Calculated properties

CaIn3Bi4 (C2/m) by r2SCAN+rVV10 → Re εr at 633 nm wavelength -16, imaginary part of the relative permittivity at 633 nm 28
BaCu3Si2 (C2/m, monoclinic) by r2SCAN → Re εr at 633 nm wavelength -2.2, imaginary part of the relative permittivity at 633 nm 14
La5In2Ge (Pbam, orthorhombic) by r2SCAN → Re εr at 633 nm wavelength -2.1, imaginary part of the relative permittivity at 633 nm 21
Pt2InSn2 (P63/mmc, hexagonal) by r2SCAN → Re εr at 633 nm wavelength -1.5, imaginary part of the relative permittivity at 633 nm 15
La8AsP3Te4 (R-3m, rhombohedral) by r2SCAN+rVV10 → Re εr at 633 nm wavelength 6.6, imaginary part of the relative permittivity at 633 nm 1.5
Ba3Au (P4/mmm) by r2SCAN → Re εr at 633 nm wavelength -5.2, imaginary part of the relative permittivity at 633 nm 12
Pa2AsON (P3m1, trigonal) by r2SCAN → Re εr at 633 nm wavelength 12, imaginary part of the relative permittivity at 633 nm 5.2
Pd4Cu3As (I4/mmm, tetragonal) by r2SCAN → Re εr at 633 nm wavelength -8.0, imaginary part of the relative permittivity at 633 nm 22